At the r2SCAN+rVV10//rev-vdW-DF2 level, HCOOH* dissociation into HCO* and OH* on Mo(110) with 3.6 preadsorbed PF3 per nm² (1.12 nm² surface supercell) (remark: the same calculation in rev-vdW-DF2 missed its lab check on clean surfaces' barriers) shows a transition-state energy relative to the adsorbed reactant of 0.35 eV, a reverse activation energy relative to the separately adsorbed products of 1.89 eV and a transition-state energy relative to that on the clean surface, both referenced to the gas phase of -0.09 eV. At the RPBE//rev-vdW-DF2 level, SiBrN(CH3)2* → N(CH3)2* + SiBr* on Si-terminated Mo5Si3(110) shows a transition-state energy relative to the adsorbed reactant of 0.95 eV. According to r2SCAN+rVV10//rev-vdW-DF2, the reaction Al(C2H5)2(hfac)* → Al(C2H5)(hfac)* + C2H5* on Al/Cu-terminated θ-CuAl2(101) (hfac: hexafluoroacetylacetonate) (remark: the same calculation in rev-vdW-DF2 missed its lab check; an earlier saddle may be higher; further bonds break past the saddle) has a transition-state energy relative to the adsorbed reactant of 0.35 eV and an energy of the activated complex relative to the reactant in the gas phase of -1.74 eV. According to optB88-vdW//rev-vdW-DF2, the bond-breaking step AlCl3* → AlCl2* + chlorine adatom on iridium (111) with a preadsorbed AlCl density of 4.8 nm⁻² (1.03 nm² surface supercell) (remark: the same calculation in rev-vdW-DF2 missed its lab check on clean surfaces' barriers; an adsorbed state may be short-lived) has a transition-state energy relative to the adsorbed reactant of 0.37 eV. At the optB88-vdW//rev-vdW-DF2 level, the reaction Al(CH3)2ClI* → Al(CH3)2I* + Cl* on Al/Cu-terminated η2-CuAl(001) (axes b < c < a) (remark: the same calculation in rev-vdW-DF2 missed its lab check) shows a transition-state energy relative to the adsorbed reactant of 0.65 eV. At the r2SCAN+rVV10//rev-vdW-DF2 level, the reaction Si2Cl6* → 2 SiCl3* on Ni/Si-terminated NiSi(111) precovered with 7.8 Ni per nm² (1.16 nm² surface supercell) (remark: the same calculation in rev-vdW-DF2 missed its lab check on clean surfaces' barriers; an adsorbed state may be short-lived; the path may rise further; only an estimate, as no saddle converged; the top lies below the separated reactants or products) shows a transition-state energy relative to the adsorbed reactant of -0.09 eV. According to RPBE//rev-vdW-DF2, the reaction Co(tmeda)Cl2* → CoCl2* + tmeda* on Co/Si-terminated CoSi(100) precovered with 10.2 H per nm² (1.56 nm² cell, tmeda: tetramethylethylenediamine) (remark: the barrier may be too high, as the path starts above the reactants' lowest state; only an estimate, as no saddle converged; the reactant is unbound in this method, so this means little; the top lies below the separated reactants or products) has a transition-state energy relative to the adsorbed reactant of -0.76 eV. At the rev-vdW-DF2 level, the reaction tmeda* → CH3N(CH2)CH2CH2N(CH3)CH3* + H* on Co/Si-terminated CoSi2(110) (tmeda: tetramethylethylenediamine) (remark: this method missed its lab check) shows a transition-state energy relative to the adsorbed reactant of 0.96 eV and an energy of the activated complex relative to the reactant in the gas phase of -0.53 eV. At the optB88-vdW//rev-vdW-DF2 level, the surface step Ru(acac)2(CO)2* → Ru(acac)2(CO)* + CO* on a slab of Ru(10-15) carrying 5.9 preadsorbed Si atoms per nm² (1.69 nm² cell, acac: acetylacetonate) (remark: the same calculation in rev-vdW-DF2 missed its lab check on clean surfaces' barriers) shows a transition-state energy relative to the adsorbed reactant of 0.00 eV and an energy of the activated complex relative to the reactant in the gas phase of -1.96 eV. According to optB88-vdW//rev-vdW-DF2, the reaction Al(CH3)(Cp)* → Al(Cp)* + CH3* on Al/Ru-terminated RuAl(110) (remark: the same calculation in rev-vdW-DF2 missed its lab check; an adsorbate's ring lies on the surface, and has nearly left its metal) has a transition-state energy relative to the adsorbed reactant of 0.54 eV. At the rev-vdW-DF2 level, CH3CH2CH3* dissociation to CH3CH2CH2* + H* on the Ti5Si3(0001) surface exposing both Si and Ti (remark: this method missed its lab check; the program warned about an electronic state) shows a transition-state energy relative to the adsorbed reactant of 0.32 eV and an energy of the activated complex relative to the reactant in the gas phase of -0.16 eV. At the RPBE//rev-vdW-DF2 level, the reaction Pt(CH3)2(CO)2* → Pt(CH2)(CH3)(CO)2* + H* on Si-terminated PtSi(011) (axes b < a < c) precovered with 3.8 CH3 per nm² (1.58 nm² surface supercell) (remark: the reactant is unbound in this method, so this means little) shows a transition-state energy relative to the adsorbed reactant of 1.46 eV. According to optB88-vdW//rev-vdW-DF2, the reaction Al(CH3CH(CH2)CH3)3* → Al(CH3CH(CH2)CH3)2* + CH3CH(CH2)CH3* on Al/Ni-terminated NiAl(110) precovered with 1.8 CH3CH(CH2)CH3 per nm² (1.64 nm² surface supercell) (remark: the same calculation in rev-vdW-DF2 missed its lab check on clean surfaces' barriers; an adsorbed state may be short-lived) has a transition-state energy relative to the adsorbed reactant of 0.27 eV. According to optB88-vdW//rev-vdW-DF2, the reaction SiH2Cl2* → SiH2Cl* + Cl* on Si-terminated MnP-type RhSi(011) (axes b < a < c) precovered with 4.4 CH2CHCH2 per nm² (1.58 nm² surface supercell) (remark: the same calculation in rev-vdW-DF2 missed its lab check on clean surfaces' barriers; the barrier may be too high, as the path starts above the reactants' lowest state; the layer rearranges into a higher form than its reference, and a lower one may exist) has a transition-state energy relative to the adsorbed reactant of 2.60 eV and an energy of the activated complex relative to the reactant in the gas phase of 2.10 eV. At the r2SCAN+rVV10//rev-vdW-DF2 level, the Si3H8* → SiH3SiH2* + SiH3* step on Si-terminated TaSi2(10-12) already holding 7.9 CH3O* per nm² (1.53 nm² surface supercell) (remark: the same calculation in rev-vdW-DF2 missed its lab check on clean surfaces' barriers; the surface itself rearranges; the layer rearranges into a lower form than its reference; an adsorbed state may be short-lived; it may split as it lands; the layer has a lower arrangement that the search missed; counts from the reactant's rearranged layer; the top may be too high, as its layer is in a higher form than the reactant's; the search may have missed a lower arrangement of the layer; may include a further rebuilding of the surface; getting through the layer probably has a higher barrier; only an estimate, as no saddle converged) shows a transition-state energy relative to the adsorbed reactant of 1.43 eV. At the RPBE//rev-vdW-DF2 level, the reaction SiHCl3* → SiCl3* + H* on Si-terminated NbSi2(10-12) precovered with 6.5 Br per nm² (1.53 nm² cell) (remark: the surface itself rearranges; the barrier may be too high, as the path starts above the reactants' lowest state; the layer rearranges into a higher form than its reference, and a lower one may exist; the reactant is unbound in this method, so this means little) shows a transition-state energy relative to the adsorbed reactant of 2.37 eV.